Simulation summary

strontium niobium oxide Sr2Nb2O5 [P4/mmm] / r2SCAN / energy width ΔE of the transparent range above the lowest plasmon resonance 0.00 eV / hyperbolic bandwidth 0.00 eV / chroma C* 35 / CIE 1976 lightness (L*) 61 / a* (+ red, − green) 27 / b* component in CIE L*a*b* color space 21
zirconium chloride ZrCl3 [R-3c] / r2SCAN / energy width ΔE of the transparent range above the lowest plasmon resonance 2.57 eV / hyperbolic bandwidth 2.04 eV / chroma C* 44 / CIE 1976 lightness (L*) 60 / a* (+ red, − green) 3 / b* component in CIE L*a*b* color space 44
Y4S5 [I4/m] / r2SCAN / energy width ΔE of the transparent range above the lowest plasmon resonance 0.97 eV / hyperbolic bandwidth 0.00 eV / chroma C* 35 / CIE 1976 lightness (L*) 33 / a* (+ red, − green) 34 / b* component in CIE L*a*b* color space -8
magnesium palladium tin silicide Mg2Pd4SnSi [R-3m] / r2SCAN / energy width ΔE of the transparent range above the lowest plasmon resonance 0.00 eV / hyperbolic bandwidth 0.00 eV / chroma C* 37 / CIE 1976 lightness (L*) 69 / a* (+ red, − green) 34 / b* component in CIE L*a*b* color space 15